Calculated properties

crystal; symmetry; system; functional; remark; result
thermal ALD of NiAl on Al-terminated NiAl(100) from NiCl2, then Al(CH3)3; -; doses: 10 Pa for 2 s then 100 Pa for 10 s, with 5 s purges; a mean-field microkinetic model on rev-vdW-DF2 (worse than guessing on published processes); "this model missed its lab check; growth may be false or begin too cold, as the functionals may put it too far downhill; growth from the precursor alone may be false; saturation is unsure, as dense layers rebuild the surface; no growth of NiAl, with solid C favoured; growth may be false, as a reactant would probably just condense; a gap in growth may be false, as a full layer can jam in the model"; "net Al loading per cycle at T = 100 °C 0.00 atoms/nm²; net Ni loading per cycle at T = 100 °C 0.023 atoms/nm²; net Al loading per cycle at T = 200 °C 0.015 atoms/nm²; net Ni loading per cycle at T = 200 °C 0.025 atoms/nm²"
non-crystalline HfAl2O5; -; reaction Hf-O + NH3 → Hf-NH2 + H-O of one molecule with one Hf-O bond, a single bond of length 3.89 Å selected for low TS energy, target Hf bound to 6 O, departing O bound to 1 Al plus 2 Hf at 64°, 67° and 134° from the bond; PBE0-D3(BJ) on r²SCAN+rVV10 geometries; a learned potential made the glass; "theoretical HOMO–LUMO gap at Γ of the initial molecule-free cell 6.34 eV; theoretical zone-center band gap of the supercell with the intact molecule next to the reaction site 6.55 eV"
dissociation of adsorbed SiClI2 into adsorbed SiClI and I on Mo/Si-terminated tetragonal MoSi2(110); -; -; harmonic transition-state theory on rev-vdW-DF2; "this method missed its lab check on barriers; further bonds break past the saddle"; common logarithm of the rate constant of the back reaction in s⁻¹ per site, at 300 °C and unit coverages 10.7
rutile GeO2; P4_2/mnm; Ir replacing Ge, charge +1, spin 1, about D2h symmetry, nucleus: Ir with 6 O at 1.92 to 1.93 Å, part of the defect and with the most spin; r²SCAN on HSE06 geometries; -; N↑ − N↓ in the atom's Voronoi cell 1.073 electrons
sphalerite-type ZnO with Se on 2.08% of the anion positions; -; supercell of Zn48O47Se, σij = 0 for all components; r²SCAN+rVV10; -; "average AIM (Bader) charge of Zn 1.27 e; average AIM (Bader) charge of O -1.28 e; average AIM (Bader) charge of Se -0.86 e"
Al-doped tetragonal (P42/nmc) Hf0.75Zr0.25O2 with Al on 6.25% of cation sites and compensating vacancies on 1.56% of O sites; -; zero pressure, one Hf23Zr7Al2O63 SQS; r²SCAN+rVV10; "this method missed its lab check; the tetragonal cell is distorted, and is tetragonal only on average; the cell is held, and may deform if free"; "direction-averaged clamped-strain static permittivity 43.1; minimum principal value of the static relative permittivity tensor at fixed strain 20.9; intermediate principal static κ at fixed strain 44.3; highest principal static relative permittivity at constant strain 64.2"
aqueous conversion of [Ba(C4H4O6)(OH)(H2O)5]⁻ (distorted dodecahedral, singlet, ligand bound by 2 carboxyl O, protonated at alcohol O ×2) to [Ba(C4H4O6)(OH)(H2O)4]⁻ (capped trigonal prismatic, singlet, ligand bound by 2 carboxyl O, protonated at alcohol O ×2); -; "balanced by liquid water; ligand, in any protonation state: L-tartrate"; ωB97M-V/SMD//B3LYP-D4 with no outer waters; not checked against measurements; ΔG° at 25 °C 2.0 kJ/mol
Cl-terminated Si(100)-(2×1) (one Cl per dimer atom); -; one impact of a neutral 25 eV Cl atom, normal incidence, impact parameter 1.91 Å to Si (1.2 Å below the top) and 0.14 Å to another Si (2.5 Å below the top), slab at 0 K, depths below the host's highest atom, negative above it; r²SCAN molecular dynamics; one trajectory, not a mean; ΔE_pot at 545.4 fs 7.39 eV
wurtzite AlN with Mg on 16.7% of the cation sites and Si on 16.7% of the cation sites; -; (0001) film at -3% biaxial strain, one quasi-random Al32Mg8Si8N48 cell, lowest unconstrained path found for polarization reversal in 48 formula units; DFT (LDA); not checked against measurements; ΔEsw (switching barrier) 91.5 meV per formula unit
HCHO(ads) → HCO(ads) + H(ads) on Ru(0001) at an O precoverage of 11.8 nm⁻²; -; A = 1.02 nm²; RPBE//rev-vdW-DF2; the barrier may be too high, as the path starts above the reactants' lowest state; "ETS − E(separately adsorbed products) 0.65 eV; change in apparent activation energy relative to the clean surface, both measured from the gas phase 1.54 eV"
non-crystalline HfSiO4; -; reaction Si-O + NH3 → Si-NH2 + H-O of one molecule with one Si-O bond, for the bond with the lowest-lying transition state identified; r²SCAN+rVV10; "barely checked against measurements; a learned potential made the glass; probably about 0.2 eV too low, to judge by coupled cluster on molecules; the search is unsure in glasses with a metal; the attacked bond doesn't fully break; includes the molecule's move from another atom, where it may react more easily"; ETS − E(lowest state of the molecule beside the bond) 1.67 eV
SrO termination of the clean tetragonal SrTiO3(001) surface; -; etch step CF4(g) → CF3 (on 1 O and 1 Sr) + F (on 4 Sr and 1 Ti), with the surface's Ti-O, Sr-O and Sr-O parted (CF4 breaking its C-F bond), cell area 1.21 nm²; HSE06-D3(BJ)//r²SCAN+rVV10; not checked against measurements; "reactant adsorption energy before reaction (negative means binding) -0.27 eV; reaction energy referenced to the separated reactants -3.24 eV"
AlN; -; defect pair of Y replacing Al and a H interstitial, charge 0, spin 1/2, about Cs symmetry, nucleus: Y with 1 H at 2.15 Å and 5 N at 2.16 to 2.90 Å, part of the defect, 2.15 Å from the atom with the most spin; DD-PBE0 on HSE06 geometries; "this charge is never the stable one; the isotropic part lacks core polarization"; "isotropic HFCC of ⁸⁹Y 5.40 MHz; ⁸⁹Y dipolar hyperfine coupling constant T (A∥ = A_iso + 2T) -6.31 MHz"
formation of RhH(PF3)3* and PF3* from RhH(PF3)4* on rhodium (111) precovered with NH at an areal density of 5.7 × 10¹⁴ cm⁻²; -; A = 1.57 nm²; harmonic transition-state theory on RPBE//rev-vdW-DF2; "an adsorbed state may be short-lived; may be too fast, as any rise to the separated fragments isn't counted; the reactant is unbound in this method, so this means little"; "log10 k_fwd (s⁻¹) at 200 °C 10.9; log10 k_fwd (s⁻¹) at 300 °C 11.2; log10 k_fwd (s⁻¹) at 400 °C 11.4"
Y-doped GaAs (F-43m, 3.4×10²⁰ cm⁻³, 1.56% of Ga sites substituted); -; neutral dopants in a periodic supercell, undoped r2SCAN lattice parameters, without SOC; DFT (r2SCAN); not checked against measurements; "L-valley offset from the conduction band edge in the undoped material 0.410 eV; doping-induced shift of the L valley relative to the conduction band edge -0.004 eV"
fluorine-passivated α-Al2O3(0001) with 10.2 fluorine atoms per nm²; -; reaction Al(OH)2* + F* → Al vacancy + AlF(OH)2(g) at a top Al atom (originally bonded to 3 F and 3 O), after surface restructuring, in a cell of 1.37 nm²; r²SCAN+rVV10; "not checked against measurements; the surface has many rebuilt forms, and lower ones may exist"; desorption energy of the etching product 5.82 eV
fourth intermediate in the aqueous cleavage of the Ge-O bond of GeF3-OSiH3 (a cluster model of SiGe's oxide) by acid hydrolysis with H3O⁺; -; "3 further explicit waters, etchant at 1 mol/L, associative path; at this point: adduct"; B3LYP-D4/C-PCM; -; Ge-O bond distance (bond to the leaving group) 1.987 Å
Se vacancy with added NH near the interface of amorphous HfO2 on monolayer WSe2; -; located in the single layer of WSe2, 1.6 Å off interface #1; r²SCAN+rVV10; "one site in one model; shallow levels aren't counted; the passivant doesn't stay bonded at the defect"; "thermodynamically stable charge state for a Fermi energy at the VBM of single-layer WSe2 0.00 e; lowest-energy charge state when the Fermi level is at the conduction band edge of the WSe2 monolayer -2 e"
cluster of 4 ruthenium atoms on a silanized, (101)-oriented α-cristobalite SiO2 substrate with 2.4 trimethylsilyloxy and 2.4 OH groups per square nanometre; -; lowest-energy isomer identified, without surface reaction; DFT (PBEsol); "the same calculation in r2SCAN+rVV10 missed its lab check; may include a change of the surface itself; an atom lies within the surface; rests on an intact structure that is metastable against reacting with the surface; the flat form isn't level"; "binding energy per atom relative to isolated adatoms (positive = bound) 2.33 eV; energy required to detach a single atom from the cluster onto the bare surface as an isolated adatom 3.95 eV; energy to split into supported clusters of 2 and 2 atoms 5.35 eV"
VCl4 + BH3 → VHCl3 + BH2Cl (gas-phase ligand exchange); -; -; collision-limit rate theory on ωB97M-V//ωB97X-D3(BJ); "not checked against measurements; no saddle was found, and the real rate may be far lower; a second search found a slower path, over a saddle"; "log10 rate constant (upper bound, cm3 molecule-1 s-1, 100 °C, high-P limit) -10.3; log10 rate constant (upper bound, cm3 molecule-1 s-1, 200 °C, high-P limit) -9.7; log10 rate constant (upper bound, cm3 molecule-1 s-1, 300 °C, high-P limit) -9.4; log10 rate constant (upper bound, cm3 molecule-1 s-1, 400 °C, high-P limit) -9.3"
the aqueous cleavage of the Si-C bond of SiF3-CH2SiH3 (a cluster model of SiC or SiCO) by HF with H3O⁺; -; 3 further explicit waters, etchant at 1 mol/L, its parts already together, associative path; ωB97M-V/C-PCM//B3LYP-D4; this method missed its lab check; "Gibbs energy change ΔG for forming the prereaction complex from the separated reactants at 25 °C 47.0 kJ/mol; relative Gibbs energy of TS1 (Si-F bond forming and H transfer, 25 °C, separated reactants taken as zero) 64.7 kJ/mol; free energy ΔG of the reaction intermediate referenced to infinitely separated reactants (adduct, 25 °C) 57.7 kJ/mol; free energy of the second transition state (Si–C bond breaking and hydrogen transfer) relative to the isolated reactants at 25 °C 165.9 kJ/mol; G_rel of the product complex (25 °C, reference: infinitely separated reactants) -15.2 kJ/mol"
amorphous In2O3 (a-In2O3); -; "In atom (bonded to 4 O; 2.94 Å from the defect) at interstitial H (charge +1; as a hydroxyl; nearest metals In at 2.4 Å, In at 2.7 Å, In at 2.8 Å, In at 2.9 Å and In at 3.7 Å)"; DFT (r2SCAN); "not checked against measurements; a learned potential made the glass; without the cell's charged background, about 0.2 eV higher per unit of positive charge; with the core hole its sign may differ"; "initial-state ΔBE(In 1s) vs. the In mean in the defect-free film 0.49 eV; initial-state contribution to the In 1s binding energy shift, referenced to the same atom with no defect present 0.15 eV"
hydroxylated anatase TiO2(001) at a terminal OH coverage of 4.7 nm⁻²; -; "surface O atom (bonded to H and Ti, and to Zr of the adsorbate; donating an H bond to O; 0.1 Å below the adsorbate-free surface's top heavy atom) beside reacted Zr(NMe2)4 (turned into C8H26N4Zr (with H2 from the slab, on O)), coverage = 0.78/nm2"; HSE06 ΔSCF on r²SCAN+rVV10 geometries; "its lab check passed, but had no case like this; the real surface's full reconstruction is left out; other products may be lower"; "O 1s binding energy (referenced to the vacuum level of the adsorbate-free surface, calibrated to one measured line) 537.06 eV; binding energy offset of the oxygen 1s photoemission peak from the substrate's own peak 1.30 eV"
diffusion of the pair of substitutional Mo and a vacancy on Ni sites along the (110) twin boundary in MnP-type NiSi; -; -; DFT (r2SCAN); not checked against measurements; "migration barrier along [001] 2.34 eV; migration barrier along [1-10] 2.34 eV; migration barrier along the easiest direction, referenced to bulk 0.25 eV; migration barrier in the easiest direction minus the bulk's, plus the segregation energy -0.72 eV"
monoclinic ZrO2; P2_1/c; defect pair of Al replacing Zr and Si replacing Zr, charge 0, spin 1/2, about C1 symmetry, nucleus: Zr with 7 O at 2.04 to 2.36 Å, 2.16 Å from the atom with the most spin; DD-PBE0 on HSE06 geometries; "a lower, rearranged state exists; the isotropic part lacks core polarization"; ⁹¹Zr dipolar hyperfine term T (A∥ = a_iso + 2T) -0.45 MHz
an extra Ni atom in amorphous As2Se3; -; charge +2, Fermi level at mid-gap, mean over cells' lowest sites; DFT (r2SCAN); "not checked against measurements; a learned potential made the glass; the guest binds to a flaw of the glass in some cells"; "insertion energy relative to bulk Ni 0.77 eV; formation energy with μ_Ni set to the energy of an isolated Ni atom -3.82 eV"
amorphous In-Ga-Zn oxide (In:Ga:Zn = 3:1:1); -; "Zn atom (bonded to 4 O; to 5 O without the defect; 2.99 Å from the defect) at an O vacancy holding one H (charge -1; as H on metal; the missing O was bonded to 2 In and 2 Zn; nearest metals Zn at 1.9 Å, In at 2.2 Å, In at 2.3 Å, Zn at 2.3 Å and Zn at 3.0 Å)"; DFT (r2SCAN); "not checked against measurements; a learned potential made the glass; it may ionize in a larger cell; metals trap two of the electrons, and in HSE06 such forms are almost never as stable as charge +1; without the cell's charged background, about 0.2 eV higher per unit of positive charge; with the core hole its sign may differ"; "initial-state ΔBE(Zn 1s) vs. the Zn mean in the defect-free film 0.59 eV; initial-state contribution to the Zn 1s binding energy shift, referenced to the same atom with no defect present 0.45 eV"
decomposition of adsorbed CH3OH to adsorbed CH3 and adsorbed OH on Mo(110) with 10.7 preadsorbed O atoms per nm²; -; A = 1.12 nm²; r²SCAN+rVV10//rev-vdW-DF2; "not checked against measurements; the layer has a lower arrangement that the search missed"; reaction energy at infinite separation of the adsorbed species -1.54 eV
amorphous Si2N2O with surface densities of 1.7 NH2, 3.4 OH and 3.4 NH per nm²; -; "N atom (bonded to 2 C and Hf; accepting an H bond from N; one of 4 alike) of intact adsorbed Hf(NMe2)4, coverage = 0.85/nm2"; r²SCAN+rVV10; "one small patch, and a learned potential made the glass; the surface is metastable, as it has a lower form"; "min. N-C bond distance 1.45 Å; maximum bond distance r_max(N–C) 1.46 Å; bonded N–Hf distance 2.07 Å; H···acceptor distance of the hydrogen bond accepted from N 1.87 Å; z − z(top heavy atom of the adsorbate-free surface) 1.4 Å"
missing N atom near the interface of a Si3N4 film on GaN(1-100); -; 1.6 Å deep in GaN, measured from interface 2, 4-fold coordinated by Ga; hybrid DFT (HSE06); "one site in one model; this method missed its lab check"; "effective correlation energy U_eff at charge state +1 2.19 eV; effective correlation energy U_eff at charge state 0 0.03 eV; effective correlation energy U_eff at charge state -1 1.20 eV"
Pd2Si; P-62m; dissolved Na, rich limits set by the pure elements or spontaneous vacancies, ignoring other compounds; DFT (r2SCAN); not checked against measurements; "equilibrium Ea for interstitial diffusion from the ground-state site, Pd-rich 3.97 eV; equilibrium Ea for interstitial diffusion from the ground-state site, Si-rich 3.77 eV"
an extra Au atom in hydrogenated amorphous silicon carbonitride (SiCN:H) with 39% H; -; charge +1, Fermi level at mid-gap, mean over cells' lowest sites; r²SCAN+rVV10 on r²SCAN geometries; "not checked against measurements; the glass is a bond-switching model"; "insertion energy relative to bulk Au 2.19 eV; formation energy with μ_Au set to the energy of an isolated Au atom -1.63 eV"